Simulation summary

With PBEsol, we obtain for the band of the Si-O stretch of OH bonded to Si (one mode per cell) at the reacting site after the step O-H* + GaMe3 → O-GaMe2* + CH4 on α-cristobalite SiO2(101) surface with 4.9 single silanol groups per nm² (1.6 nm² cell) (remark: not checked against measurements; the product may have lower forms) an IR band intensity per simulation cell (electric field along the surface normal) of 45 km/mol.
Calculations on monoclinic (P21/c) Hf0.5Zr0.5O2 with Gd on 12.5% of the cation sites and compensating vacancies on 3.12% of the O sites (clamped to the polar phase's (001) plane at +2% biaxial strain, in its own lowest orientation, one quasi-random Hf14Zr14Gd4O62 cell) with HSE06 on r²SCAN+rVV10 geometries (remark: not checked against measurements; 4f levels left out) yield an energy of the highest filled state with respect to the polar Pca2_1 film's, with the anions as the alignment reference of 0.01 eV and a ΔE_CBM vs polar Pca21 film (anion alignment) of -0.01 eV.
With r2SCAN, we obtain for a Zn atom occupying a B lattice site in tantalum diboride (TaB₂) [P6/mmm] a net Bader charge of zinc of -0.52 e, an atomic magnetic moment of zinc of 0 μB, a defect relaxation volume of 9.6 Å3 and a shortest Zn-B interatomic distance of 1.95 angstrom.
With r2SCAN, we obtain for an O atom (bonded to 3 In at 2.02 to 2.07 Å) in non-crystalline In-Zn oxide of metal composition In:Zn = 2:1 (defect-free, quenched sample 6) (remark: such values missed their lab check; a learned potential made the glass) a ¹⁷O NMR quadrupolar coupling parameter C_Q of 5.07 MHz and a quadrupolar asymmetry parameter η_Q of 0.20.
With DLPNO-CCSD(T)/CBS//B3LYP-D4 plus ωB97M-V/SMD solvation, we obtain for hydrolytic Si–F bond cleavage by aqueous acid (H3O⁺) in the Si(SiH3)3–F cluster model of halogen-etched Si (2 further explicit waters, etchant at 1 mol/L, direct path with no adduct) (remark: this method missed its lab check; probably too high, as the hydronium must stay beside the bond) a Gibbs free energy of association of the separated reactants into the reactant complex at 25 °C of 33.2 kJ/mol, a Gibbs energy at 25 °C of the activated complex (forming Si···O, breaking Si···F, transfer of H) minus that of the isolated reactants of 89.3 kJ/mol and a Gibbs energy ΔG of the post-reactive complex relative to the reactants at infinite separation (25 °C) of 72.0 kJ/mol.
With B2GP-PLYP-D3(BJ)//ωB97X-D3(BJ), we obtain for gaseous V(OH)(OEt)3 (name: triethoxo(hydroxo)vanadium) (remark: not checked against measurements) an ionization energy without geometry relaxation of 6.78 eV, an adiabatic ionisation energy of 6.22 eV, an EA_vert of 0.18 eV, an adiabatic electron affinity of 1.15 eV and an anion vertical electron detachment energy (VEDE) of 1.78 eV.
With ωB97M-V/SMD//B3LYP-D4, we obtain for the aqueous cleavage of the Sn-O bond of Sn(OH)F2-OSn(OH)3 (a cluster model of SnO2) by OH⁻ (3 further explicit waters, etchant at 1 mol/L, hydrolysis) (remark: this method missed its lab check; the metal has fewer neighbors than in many solids, so may react far more easily than its film; the metal may hold too few waters; ωB97M-V's barriers on metals are below measured ones; forms with a further bridge, which can be much lower, were left out) an in vacuo electronic energy contribution to the free energy of activation at 25 °C of 39.7 kJ/mol, an implicit solvation contribution to the free energy barrier at 25 °C of 12.1 kJ/mol, a zero-point energy contribution to the Gibbs free energy of activation at 25 °C of 1.1 kJ/mol, a thermal enthalpy component of the free energy barrier at 25 °C of -1.5 kJ/mol and an entropic contribution (−TΔS‡) to the Gibbs free energy of activation at 25 °C of 2.2 kJ/mol.
With PBEsol on rescaled r²SCAN geometries, we obtain for F bound to a monovacancy in Zr [No. 194] (F next to 5 Zr, including the vacancy's formation, F taken from F2 gas) (remark: not checked against measurements) a dissolution energy neglecting zero-point vibrations of -2.14 eV and a solution energy with zero-point vibrational energy (ZPVE) evaluated at the r2SCAN level of -2.12 eV.
Calculations on the band of the Ga-O stretch of OH bonded to Ga (one mode per cell) at the reacting site after the step O-Si(SiCl3)Cl2* + H2O → O-Si(SiCl3)Cl(OH)* + HCl (earlier: Si2Cl6 binds at O-H and loses Cl as HCl; SiCl3 = trichlorosilyl) on OH-terminated amorphous InGaZnO4 (6.9 OH nm⁻²) (1.2 nm² cell) with r²SCAN+rVV10 (remark: such values missed their lab check in r2SCAN+rVV10; one small patch, and a learned potential made the glass; the product may have lower forms) yield a harm. freq. of 598 cm-1.
Calculations on a surface O atom (bonded to 2 Zn, and to Si of the adsorbate; 0.1 Å below the adsorbate-free surface's top heavy atom) beside the adsorbed product of the step SiCl3* → SiCl2* + Cl* (earlier: Si2Cl6 dissociates at its bond to SiCl3; SiCl3 = trichlorosilyl) on bare wurtzite ZnO(10-10) surface (coverage 0.75 per nm²) with HSE06 ΔSCF on r²SCAN+rVV10 geometries (remark: its lab check passed, but had no case like this; the product may have lower forms) yield an E_B(O 1s) (adsorbate-free surface E_vac = 0, calibrated to one experimental line) of 536.76 eV and an oxygen 1s core-electron binding energy shift (ΔCEBE) from the same level in the substrate of 1.39 eV.
With PBEsol on HSE06 geometries, we obtain for the complex formed by a F interstitial defect and a B atom occupying a C lattice site (F_i–B_C) in 4H-SiC (4H polytype, charge -1, spin 1/2, on the quasi-cubic site of C, about Cs symmetry, nucleus: C with 4 Si at 1.88 to 1.90 Å, 3.04 Å from the atom with the most spin, mean of 2 alike) (remark: this charge is never the stable one) a carbon-13 contact hyperfine coupling of 8.52 MHz, a dipolar part of the ¹³C hyperfine interaction, (A∥ − A_iso)/2 of 2.90 MHz and a site spin magnetisation (Voronoi-cell integration) of 0.027 electrons.
With r2SCAN, we obtain for a Zn atom (bonded to 4 O; 3.20 Å from the defect) at an O vacancy holding two H (charge 0; as two H on metals; the missing O was bonded to 3 Ga; nearest metals Ga at 1.7 Å, Ga at 1.9 Å, Ga at 2.1 Å, Zn at 2.9 Å and Ga at 3.0 Å) in amorphous Ga-Zn oxide (Ga:Zn = 5:1) (remark: such values missed their lab check; a learned potential made the glass) a ⁶⁷Zn quadrupole coupling constant (C_Q) of -22.8 MHz and a quadrupolar asymmetry parameter η_Q of 0.81.
Calculations on an Ag interstitial defect (Ag_i) in ordered Ga0.5Al0.5Sb [No. 115] (an ordered alloy) with DD-RSH-CAM (remark: a lower state may be missing; the guest may have taken a host atom's site; spin-orbit coupling matters here, and is left out; less sure for a partly filled d or f shell; this method missed its lab check) yield a (+/-) defect level above the top of the valence band of 0.99 eV and a (+/-) defect level below the bottom of the conduction band of 0.17 eV.
Calculations on polar orthorhombic (Pca21) ZrO2 with Ga on 3.12% of the cation sites and V on 3.12% of the cation sites (stress-free, one quasi-random Zr30GaVO64 cell, single domain, axis 1 the long one and 3 along the polarization as counted from fluorite) with PBEsol (remark: not checked against measurements) yield a piezoelectric charge constant d33 of -2.2 pm/V, a piezoelectric charge constant d31 of -6.1 pm/V, a piezoelectric charge constant d32 of -3.1 pm/V, a piezoelectric charge constant d15 of -6.6 pm/V, a piezoelectric charge constant d24 of 12.2 pm/V and an effective d33,f of a film clamped by its substrate, along c of -4.86 pm/V.
Calculations on a polar o-phase (Pca21) HfO2 (001) film with 6 layers of metal ions and vacuum on both sides (polar axis c, 1×2 cell, with 2 × (OH⁻ added on the positive face and H⁺ added on the negative face), doped with 1 Nb for Hf and 1 N for O per 52 Å² cell, dopants in the outermost cation layer at the polarization's negative face) with one-shot HSE06 on r²SCAN+rVV10 orbitals and geometries (remark: the same calculation in r2SCAN+rVV10 missed its lab check) yield an E_seg relative to the middle of the film (negative means favorable) of -1.339 eV per Nb.
With r²SCAN ΔSCF on r²SCAN+rVV10 geometries, we obtain for a surface Ir atom (bonded to 9 Ir, and to N of the adsorbate; 1.2 Å below the adsorbate-free surface's top heavy atom) beside intact adsorbed NH on (2×2) phase of fcc-site O on Ir(111) at 1/4 ML coverage (coverage 0.98 per nm²) an E_B(Ir 4f7/2) (E_F = 0, calibrated to one experimental line) of 60.49 eV, an iridium 4f7/2 core-electron binding energy shift (ΔCEBE) from the same level in the substrate of -0.32 eV, an Ir 4f7/2 XPS shift due to initial-state effects, measured from the substrate's own peak of -0.40 eV and a final-state (screening) contribution to the Ir 4f7/2 binding energy shift from the substrate line of 0.08 eV.